Computed values

r²SCAN with semicore states gives a Zn atom (bonded to 4 O at 1.86 to 2.06 Å) in amorphous InGaZnO4 of low density (5.53 g/cm³) (defect-free, quenched sample 6) (remark: such values missed their lab check; a learned potential made the glass) a ⁶⁷Zn quadrupole coupling C_Q (eQV_zz/h) of -24.1 MHz.
r²SCAN on r²SCAN+rVV10 geometries predicts that a freestanding (001)-oriented HfO$_2$ thin film 6 cation layers thick, cut from the ferroelectric orthorhombic Pca2_1 phase (polar direction [001], HCl taken up on top and bottom (2 each per 26 Å² cell), faces identified by the polarization of the freshly cut slab) (remark: not checked against measurements; the film left that phase as it relaxed, and what it became depends on the search; sensitive to the arrangement of H) has a vacuum level difference between the polar faces (positive minus negative) of -0.01 eV.
optB88-vdW//r²SCAN+rVV10 predicts that the reaction O-H* + HfCl4 → O-HfCl3* + HCl at a full inhibitor layer of bis(dimethylamino)dimethylsilane (bound by SiMe2(NMe2)2 + H* → SiC4H12N* + C2H7N; 2.1 per nm²) on amorphous SiO$_2$ surface bearing 4.1 OH groups per nm² (1.45 nm² surface unit cell) (remark: not checked against measurements; one patch of a glass that a learned potential made; the slab has a lower form; the top may be a constrained point on the way into the layer) has a transition-state energy relative to the separated reactants of -0.53 eV and an inhibitor-induced shift in transition-state energy (inhibited minus uninhibited surface, each at its best site) of 0.16 eV.
ωB97M(2) with measured sublimation enthalpies predicts that the reaction Ru(acac)2(CO)2(g) + 2 SiH4(g) → Ru(s) + 2 SiH3OC(CH3)(CHC(CH3)(O))(g) + 1/4 Hacac(g) + 3/4 CO2(g) (Hacac: acetylacetone (enol), acac: acetylacetonate) (remark: the same calculation in ωB97M-V missed its lab check) has a Δ$_r$H(298 K) of -0.92 eV.
r²SCAN+rVV10 predicts that the etch step (*Si)2(*SiH)Si(NH2) + HF(g) → (*Si)2SiF(NH2) + *SiH2 (HF breaking the Si-Si dimer bond) on Si(100)-2×1 with the dangling bond of every dimer atom saturated by one H (1.18 nm² supercell) (remark: its k-points omit Γ, so the gap may be too wide) has a highest occupied level of the slab relative to the vacuum level before reaction of -4.96 eV and an E$_{LUMO}$ (slab, before reaction, vs. vacuum) of -3.28 eV.
r²SCAN predicts that a Ga atom (bonded to 4 O at 1.81 to 1.88 Å) (the lower in coupling of 2 such) in amorphous In-Ga-Zn oxide (In:Ga:Zn = 3:2:1) (defect-free, quenched sample 2) (remark: such values missed their lab check; a learned potential made the glass) has a C_Q(⁷¹Ga) of 11.7 MHz and an asymmetry parameter of the nuclear quadrupole interaction of 0.85.
RPBE//r²SCAN+rVV10 predicts that a full inhibitor layer of butanal (bound by butanal → C4H7O* + ½ H2) on clean Mo(110) (1.54 nm² surface unit cell, packing density 5.9 molecules/nm²) (remark: r2SCAN+rVV10 missed its lab check on layers' densities and losses) has a mean per-molecule reaction energy (ΔE) of 0.13 eV and a re-adsorption reaction energy of the least strongly bound molecule of 1.52 eV.